Computed values

crystal  space group  method  calculated bandgap [eV]
FeCr2TiO6  P1, No. 1  HSE06  2.1
C7H4N4S  P21/c  HSE06  3.6
TlPuV2O8  C2/m, No. 12  HSE06  2.6
Li3RhF6  R-3, No. 148  r2SCAN  2.8
BiIn3Te6  P21/m, No. 11  HSE06  0.2
RbGe3As3  Pnma, No. 62  HSE06  1.2
Li2Ti2(PO4)3  Pbcn, No. 60  HSE06  0.3
K2CrZr2S6  C2/m, No. 12  HSE06  0.0